DFT results

Si: the Si(001) surface with 1 Al and 3 N added, structure ada4a7 was studied in PBEsol, where its E − E_initial equals 0.65 eV.